Q: What does DFT-HSE06 give for C at the Se position (C_Se) in Zn4SeS3 (P-43m) (atomically ordered alloy, each species in equilibrium with its pure elemental phase) (remark: not checked against measurements)?
A: The formation energy with Fermi level at valence band top (charge -1) is 7.18 eV and the formation energy with Fermi level at valence band top (charge -2) is 8.95 eV.

Q: What does r2SCAN ΔSCF on r2SCAN+rVV10 geometries give for a Si atom (in C4H12NSi; bonded to N and 2 C, and to 3 Ta of the surface) of reacted SiMe2(NMe2)2 (split into C4H12NSi (on Ta), C2H5N (on Ta) and H (on Ta)) on clean Ta(110) surface (adsorbate coverage of 0.81 per nm²) (remark: its lab check passed, but had no case like this; other products may be lower)?
A: The core-level Si 2p3/2 binding energy (from the Fermi level, calibrated to one measured line) is 100.18 eV.

Task: estimate the DFT-HSE06 result for substitutional N on the O site in amorphous In-Ga-O (In:Ga = 1:2) (O site, d(Ga–O) = 1.94, 1.97 Å and d(In–O) = 2.19 Å in the defect-free cell) (remark: a learned potential made the glass; not checked against measurements, and a related check on crystals missed; one site in one model).
Answer: reaction energy of filling the O vacancy (negative if favourable) (from ½N2, charge +2 when empty and -1 when filled, Fermi level at the conduction band minimum) 1.41 eV

Q: What does RPBE ΔSCF on r2SCAN+rVV10 geometries give for a C atom (bonded to 3 H and C, and to Ru of the surface) of intact adsorbed Hf(MeCp)2Me(OMe) on clean Ru(0001) surface (adsorbate coverage of 0.63 per nm²) (remark: its lab check passed, but had no case like this; partly dissociated, with a bond stretched by over 18%; at best metastable, as a reacted form is lower)?
A: The core-level C 1s binding energy (from the Fermi level, calibrated to one measured line) is 284.38 eV.